crystal, system, functional, remark, "log10 k_r (s⁻¹, ZPE-corrected, T = 125 °C)", "log10 k_r (s⁻¹, ZPE-corrected, T = 400 °C)"
an O vacancy near the interface of amorphous Al2O3 on β-Ga2O3(-201), "3.1 Å into the amorphous Al2O3 from interface 1, total charge +2, reaction: H in the O vacancy + H on a nearby anion → the vacancy + H2", HSE06 + transition-state theory with a kT/h prefactor, one path at one site in one model; not checked against measurements, 10.4, 11.7
an O vacancy near the interface of SiO2 on Ge(001), "0.5 Å into the amorphous SiO2 from interface 1, total charge +1, reaction: Si-H-Ge → Si-Ge + H on a nearby anion", HSE06 + transition-state theory with a kT/h prefactor, one path at one site in one model; the products have a lower arrangement; not checked against measurements, -8.7, 0.4
O dangling bond (backed by two Hf) near the interface of amorphous HfO₂ on monolayer WSe₂, "1.2 Å into the amorphous HfO2 from interface 2, total charge 0, reaction: O-H + H′2 → O-H′ + HH′", HISS + transition-state theory with a kT/h prefactor, "one path at one site in one model; an end point may not be fully relaxed; more than one step, with one saddle converged; not checked against measurements", -0.6, 5.2
O vacancy near the HfO₂/SiO₂/Si₀.₇₅Ge₀.₂₅(001) interface (Si₀.₇₅Ge₀.₂₅ strained to Si), "0.7 Å into the amorphous SiO2 from interface 1, the upper (001) face of Si0.75Ge0.25 against SiO2, total charge 0, reaction: Si-Si + HF → Si-F + H-Si", HISS + transition-state theory with a kT/h prefactor, one path at one site in one model; the products have a lower arrangement; not checked against measurements, -24.8, -9.2
SiO2 on Si(001) (model 3), "Si dangling bond (backed by three Si, a centre of the Pb family) near the interface, 0.9 Å into the Si from interface 1, total charge 0, reaction: Si-H + H2O → Si-OH + H2", r2SCAN+rVV10 + transition-state theory with a kT/h prefactor, one path at one site in one model; not checked against measurements, -9.3, 0.0
Si dangling bond back-bonded to two Si and one O near the HfSiO₄/Si(001) interface, "0.6 Å into the Si from interface 2, the lower (001) face of Si against HfSiO4, total charge 0, reaction: Si• + H2S → Si-SH + H", LC-ωPBE + transition-state theory with a kT/h prefactor, "one path at one site in one model; the bonds that change differ from those named; the released atom ends up bonded, not free; not checked against measurements", -1.2, 4.8
a Si dangling bond (backed by three Si) near the interface of HfO2 on Si(001), "0.7 Å into the Si from interface 2, the lower (001) face of Si against HfO2, total charge 0, reaction: Si-H + NH3 → Si-NH2 + H2", r2SCAN+rVV10 + transition-state theory with a kT/h prefactor, "one path at one site in one model; an end point may not be fully relaxed; more than one step, with one saddle converged; the products have a lower arrangement; not checked against measurements", -2.4, 4.1
a regular Si-O bond near the interface of amorphous SiO2 on β-Ga2O3(-201), "1.7 Å into the amorphous SiO2 from interface 1, total charge 0, reaction: Si-O + H2 → Si-H + H-O", r2SCAN + transition-state theory with a kT/h prefactor, "one path at one site in one model; the bonds that change differ from those named; an end point may not be fully relaxed; more than one step, with one saddle converged; not checked against measurements", -6.3, 1.8
an O vacancy near the interface of SiO2 on Si0.75Ge0.25(001) strained to Si, "5.7 Å into the amorphous SiO2 from interface 1, total charge +1, reaction: Si-H-Si → Si-Si + H on a nearby anion", HISS + transition-state theory with a kT/h prefactor, one path at one site in one model; the products have a lower arrangement; not checked against measurements, -5.3, 2.4
"O3≡Si• dangling bond near the SiO₂/Si₀.₅Ge₀.₅(001) interface, with the Si₀.₅Ge₀.₅ pseudomorphically strained to Si", "3.6 Å into the amorphous SiO2 from interface 2, total charge 0, reaction: Si-H + H2O → Si-OH + H2", r2SCAN+rVV10 + transition-state theory with a kT/h prefactor, one path at one site in one model; an end point may not be fully relaxed; the products have a lower arrangement; not checked against measurements, -12.6, -2.0
O vacancy near the interface of the (001) face of monoclinic HfO₂ on amorphous SiO₂, "6.0 Å into the amorphous SiO2 from interface 1, total charge 0, reaction: Si-Si + HCl → Si-Cl + H-Si", r2SCAN+rVV10 + transition-state theory with a kT/h prefactor, one path at one site in one model; not checked against measurements, -10.2, -0.5
N vacancy near the interface of SiO₂ on the polar faces of GaN, "0.7 Å into the GaN from interface 2, the N face, (000-1), of GaN against SiO2, total charge +1, reaction: among the atoms of the N vacancy + H2, a step that breaks Ga-H and Si-H and forms Ga-H and Si-H", HSE06 + transition-state theory with a kT/h prefactor, one path at one site in one model; a more direct path may be much lower; the products have a lower arrangement; not checked against measurements, 7.1, 9.7